DFT results

Task: estimate the DFT-LDA result for a neutral Se-site vacancy in Sc4Sb3Se in Pmm2 (32-atom cell).
Answer: density of states within about 0.4 eV of the Fermi level 0.492 states/eV per atom

Q: What does MACE-MPA-0 (machine-learned potential) give for PtNiIr16 in C2/m?
A: The energy of formation is 0.02 eV per atom.

Q: What does r²SCAN+D3(BJ) give for a Re-on-Al substitution (4-fold site) in rhombohedral Al4C3 (1 in 28)?
A: The substitution energy is 4.22 eV.

Task: estimate the hybrid DFT (HSE06) result for a Br-on-Se substitution (site 1 of 2) in AlLa5Se8 in I-4 (1 in 16).
Answer: substitution energy 0.88 eV

Task: estimate the DFT (r2SCAN) result for a W-on-Sn substitution in SnTi2 in P6_3/mmc (1 in 12).
Answer: lattice constant a 4.692 Å, lattice constant c 5.667 Å, mean distance from the doped site to its 11 nearest neighbours 2.890 Å and change in volume per atom -0.764 %

Task: estimate the DFT (r2SCAN) result for Zr2HfY4O12 in P-1 (remark: doubtful).
Answer: mean electron mass 1.93 electron masses

Task: estimate the DFT-LDA result for a neutral Ca-on-Sb antisite defect (9-fold site) in Cu6CaSb4 in P3 (33-atom cell).
Answer: density of states within about 0.4 eV of the Fermi level 0.362 states/eV per atom

Task: estimate the mBEEF result for a PbBaF6(11-20) slab in R-3 (7.4 Å film) (remark: doubtful: it includes the strain energy of another functional's geometry).
Answer: surface energy 0.22 J/m²

Q: What does DFT (r2SCAN) give for La2Ni2SbP in P-6m2?
A: The density of states within about 0.4 eV of the Fermi level is 0.522 states/eV per atom.

Q: What does DFT (r2SCAN) give for a TmH3(0001) slab in P6_3/mmc (12.8 Å film) (remark: doubtful: the cell isn't fully relaxed)?
A: The net moment is 0.47 μB per atom.

Task: estimate the hybrid DFT (HSE06) result for S substituting for P in BaAs2P in C2/m (1 in 8).
Answer: theoretical widest gap near the Fermi level 0.486 eV and theoretical gap between filled and empty levels 0.000 eV

Task: estimate the PBEsol+D3(BJ) result for a Bi-on-Sn substitution in SnCd2GeP4 in I-4 (1 in 4).
Answer: theoretical gap between filled and empty levels 0.000 eV

Task: estimate the DFT (PBEsol) result for Y2SbO2 in Fmmm (remark: doubtful: it relaxed to a cell whose proportions differ from the given one's by over 8%).
Answer: density of states within about 0.4 eV of the Fermi level 0.149 states/eV per atom

Q: What does WC give for a Sn-on-As substitution in ScAsO3 in R3m (1 in 7)?
A: The theoretical widest gap near the Fermi level is 3.027 eV and the theoretical gap between filled and empty levels is 0.568 eV.

Task: estimate the DFT (r2SCAN) result for a Sn2InPd2Au(11-20) slab in P-3m1 (9.1 Å film).
Answer: density of states within about 0.2 eV of the Fermi level 0.404 states/eV per atom

Task: estimate the hybrid DFT (HSE06) result for the (100) face of avogadrite (KBF4) (13.0 Å film).
Answer: mean distance to the nearest neighbour 1.616 Å, distance between the film's outermost nuclei 11.92 Å and shortest distance between two atoms 1.383 Å